Computed values

compound  functional  magnetic moment per atom [Bohr magnetons per atom]
Cr3S4-type tricobalt tetraselenide  PBEsol  0.04